Computed values

1. monoclinic In6PSb5 (No. 12), (100)-oriented surface, 12.9 Å thick: DFT (PBEsol) near-Fermi-level density of states (DOS, window half-width ≈ 0.2 eV) 0.533 states/eV per atom
2. trigonal Ag5Cu4 (No. 164), neutral vacancy on the silver sublattice (site 3 of 3), Cu-rich environment, 36 atoms per supercell: hybrid DFT (HSE06) (remark: doubtful: it includes the strain energy of another functional's geometry) formation energy 0.69 eV
3. monoclinic ordered Hf0.5Zr0.5N (No. 12), (010)-oriented surface, 7.9 Å thick: DFT (PBEsol) γ_surf 2.85 J m-2
4. YTaN2 (P63/mmc), (11-20) surface, 6.3 Å film: PET-MAD-S 1.6 (machine-learned potential) γ_surf 2.35 J m-2
5. YNi4As2 (P42/mnm), (001) surface, 7.5 Å film: hybrid DFT (HSE06) calculated Eg 0.00 eV
6. monoclinic ordered Hf0.5Zr0.5Si2C3 (No. 8): MACE-MPA-0 (machine-learned potential) compression modulus 167 GPa
7. trigonal CoO6Pt2 (No. 162), (10-11)-oriented surface, 12.0 Å thick: DFT (r2SCAN) near-Fermi-level density of states (DOS, window half-width ≈ 0.2 eV) 0.413 states/eV per atom, DOS spin polarization near EF -10.32 %, highest spin moment of any atom 2.830 μB
8. Fe3Co2 (P4/mmm), (110) surface, 4.0 Å film: DFT (r2SCAN) γ_surf 2.66 J m-2